At the r2SCAN level, Bi substituting for In in Sc3In2Te6 (space group C2/m) (1 in 6) shows an a-axis lattice constant of 7.295 Å, a cell length b of 12.63 Å, a c lattice constant of 8.005 Å, a mean distance between the dopant and its 6 nearest neighbours of 3.170 Å and an atomic volume change ΔΩ/Ω0 of 1.193 %.
According to r2SCAN+D3(BJ), a sulfur-for-selenium substitution (S_Se) (site 1 of 5) in ordered MoSe1.25Te0.75 (space group Cm) (20% S) has an a-axis lattice constant of 27.41 Å, a cell length b of 3.369 Å, a c lattice constant of 5.827 Å, a mean distance between the dopant and its 3 nearest neighbours of 2.425 Å and an atomic volume change ΔΩ/Ω0 of -1.578 %.
At the r2SCAN level, a hafnium-for-zirconium substitution (Hf_Zr) in ZrNi3Si2 (space group P6/mmm) (1 in 6) shows an a-axis lattice constant of 4.963 Å, a c lattice constant of 3.619 Å, a mean distance between the dopant and its 18 nearest neighbours of 2.997 Å and an atomic volume change ΔΩ/Ω0 of -0.211 %.
At the r2SCAN+D3(BJ) level, ordered SnS0.5Se1.5 (space group P1) shows an a-axis lattice constant of 3.787 Å, a cell length b of 6.553 Å and a c lattice constant of 12.90 Å.
At the r2SCAN level, cubic gallium(III) phosphide shows an a-axis lattice constant of 5.452 Å. As measured, GaP (F-43m) has a = 5.45 Å (cubic, 298 K).
According to r2SCAN, As substituting for N (site 2 of 8) in Zn3In2Ge3N8 (space group Pm) (1 in 16) has an a-axis lattice constant of 5.882 Å, a cell length b of 3.288 Å, a c lattice constant of 10.86 Å, a mean distance between the dopant and its 4 nearest neighbours of 2.302 Å and an atomic volume change ΔΩ/Ω0 of 5.520 %.
According to r2SCAN, MgScPd4Ga2 (space group P4/mmm) has an a-axis lattice constant of 4.472 Å and a c lattice constant of 6.169 Å.
At the PBEsol level, a lead-for-aluminum substitution (Pb_Al) in triiron aluminide (space group I4/mmm) (1 in 8) shows an a-axis lattice constant of 3.959 Å, a c lattice constant of 11.91 Å, a mean distance between the dopant and its 8 nearest neighbours of 2.596 Å and an atomic volume change ΔΩ/Ω0 of 3.054 %.
According to HSE06, PbBiPO5 (space group P-1) has an a-axis lattice constant of 5.985 Å, a cell length b of 6.996 Å and a c lattice constant of 7.016 Å.
According to r2SCAN, a germanium-for-carbon substitution (Ge_C) (next to 3 Ta and 3 Ti) in Ta3Ti2V2C7 (space group R-3m) (4.76% Ge) has an a-axis lattice constant of 3.105 Å, a c lattice constant of 52.95 Å, a mean distance between the dopant and its 6 nearest neighbours of 2.416 Å and an atomic volume change ΔΩ/Ω0 of 2.804 %.
According to r2SCAN+D3(BJ), an iodine-for-tellurium substitution (I_Te) (next to 1 As and 2 Sb) in SbAsTe3 (space group Pnma) (1 in 24) has an a-axis lattice constant of 10.23 Å, a cell length b of 4.196 Å, a c lattice constant of 14.76 Å, a mean distance between the dopant and its 3 nearest neighbours of 3.162 Å and an atomic volume change ΔΩ/Ω0 of 0.696 %.
According to PBEsol, face-centered cubic gold has an a-axis lattice constant of 4.082 Å, a theoretical density of 19.24 g/cm³, an average nearest-neighbor distance of 2.886 Å and a shortest interatomic contact of 2.886 Å. Measurements on it find a = 4.07 Å (fcc, 298 K) and a density of 19.32 g/cm³ (cast).
According to r2SCAN, a gallium-for-copper substitution (Ga_Cu) in delafossite copper(I) aluminate (space group R-3m) (1 in 7) has an a-axis lattice constant of 2.843 Å, a c lattice constant of 17.23 Å, a mean distance between the dopant and its 2 nearest neighbours of 2.080 Å and an atomic volume change ΔΩ/Ω0 of 1.534 %.
At the r2SCAN level, MnV2ZrO6 (space group R3) shows an a-axis lattice constant of 5.208 Å and a c lattice constant of 13.99 Å.
At the r2SCAN level, Si substituting for Ga in Sc3ZnGa2 (space group P4/mmm) (1 in 8) shows an a-axis lattice constant of 3.314 Å, a c lattice constant of 10.08 Å, a mean distance between the dopant and its 8 nearest neighbours of 2.870 Å and an atomic volume change ΔΩ/Ω0 of -0.542 %.
At the r2SCAN+D3(BJ) level, a bromine-for-sulfur substitution (Br_S) (next to 1 Zn) in Zn2In2S5 (space group R3m) (1 in 20) shows an a-axis lattice constant of 3.875 Å, a c lattice constant of 46.23 Å, a mean nearest-neighbor distance dNN of the dopant site of 2.419 Å and an atomic volume change ΔΩ/Ω0 of 2.416 %.
According to r2SCAN+rVV10, a phosphorus-for-tellurium substitution (P_Te) (3-fold site) in Sn2Te3 (space group R-3m) (1 in 21) has an a-axis lattice constant of 4.234 Å, a c lattice constant of 29.96 Å, a mean distance between the dopant and its 3 nearest neighbours of 2.617 Å and an atomic volume change ΔΩ/Ω0 of -1.789 %.
At the r2SCAN level, a bismuth-for-silicon substitution (Bi_Si) in La2InSi2 (space group P4/mbm) (1 in 12) shows an a-axis lattice constant of 7.639 Å, a c lattice constant of 4.487 Å, a mean nearest-neighbor distance dNN of the dopant site of 2.678 Å and an atomic volume change ΔΩ/Ω0 of 2.527 %.
According to r2SCAN, Cu3SbTe4 (space group Pmn2_1) has an a-axis lattice constant of 8.566 Å, a cell length b of 7.359 Å, a c lattice constant of 7.068 Å, a theoretical density of 6.133 g/cm³, an average nearest-neighbor distance of 2.588 Å and a shortest interatomic contact of 2.548 Å.
According to r2SCAN, Fr2AgF6 (space group Fm-3m) has an a-axis lattice constant of 9.237 Å.
At the r2SCAN level, a tin-for-silicon substitution (Sn_Si) in hexagonal tungsten silicide (5.56% Sn) shows an a-axis lattice constant of 4.623 Å, a c lattice constant of 6.660 Å, a mean distance between the dopant and its 10 nearest neighbours of 2.710 Å and an atomic volume change ΔΩ/Ω0 of 2.648 %.
According to r2SCAN, Hf2Zr2MoC5 (space group R3m) has an a-axis lattice constant of 3.257 Å and a c lattice constant of 39.88 Å.
According to r2SCAN, a gallium-for-tin substitution (Ga_Sn) (site 2 of 4) in ordered Sn0.4Ge0.2Si0.4 (space group P1) (1 in 12) has an a-axis lattice constant of 4.155 Å, a cell length b of 5.941 Å, a c lattice constant of 10.98 Å, a mean distance between the dopant and its 4 nearest neighbours of 2.526 Å and an atomic volume change ΔΩ/Ω0 of -1.463 %.
At the r2SCAN level, Fe substituting for Pd (next to 8 Pd and 4 Ta) in TaPd6Te (space group P4/mmm) (1 in 24) shows an a-axis lattice constant of 3.963 Å, a c lattice constant of 8.223 Å, a mean distance between the dopant and its 12 nearest neighbours of 2.727 Å and an atomic volume change ΔΩ/Ω0 of -0.074 %.
According to r2SCAN, Cl substituting for O in Y4O (space group Pm-3m) (1 in 8) has an a-axis lattice constant of 5.023 Å, a mean distance between the dopant and its 6 nearest neighbours of 2.759 Å and an atomic volume change ΔΩ/Ω0 of 3.465 %.
According to r2SCAN, Sr3CaAl8 (space group P3m1) has an a-axis lattice constant of 5.819 Å and a c lattice constant of 9.414 Å.
At the r2SCAN level, Hf3Zr3ZnBi2 (space group P31m) shows an a-axis lattice constant of 7.702 Å and a c lattice constant of 3.900 Å.
According to HSE06, Pb2CdSe2Te (space group P-3m1) has an a-axis lattice constant of 4.328 Å, a c lattice constant of 10.61 Å, a theoretical density of 7.837 g/cm³, an average nearest-neighbor distance of 3.017 Å and a shortest interatomic contact of 2.912 Å.
According to r2SCAN+D3(BJ), a phosphorus-for-selenium substitution (P_Se) (site 4 of 4) in 6R-tantalum(IV) selenide (space group R3m) (6.25% P) has an a-axis lattice constant of 3.466 Å, a c lattice constant of 37.53 Å, a mean distance between the dopant and its 3 nearest neighbours of 2.439 Å and an atomic volume change ΔΩ/Ω0 of -0.898 %.
According to r2SCAN, LaTa2Ir2 (space group I4/mmm) has an a-axis lattice constant of 4.458 Å and a c lattice constant of 10.70 Å.
According to r2SCAN, a rhenium-for-aluminum substitution (Re_Al) (4-fold site) in rhombohedral aluminium carbide (1 in 28) has an a-axis lattice constant of 3.347 Å, a c lattice constant of 24.85 Å, a mean distance between the dopant and its 4 nearest neighbours of 2.151 Å and an atomic volume change ΔΩ/Ω0 of 0.224 %.
At the r2SCAN+D3(BJ) level, an arsenic-for-phosphorus substitution (As_P) in POF (space group P2_1) (1 in 12) shows an a-axis lattice constant of 4.584 Å, a cell length b of 4.335 Å, a c lattice constant of 4.932 Å and an atomic volume change ΔΩ/Ω0 of 0.532 %.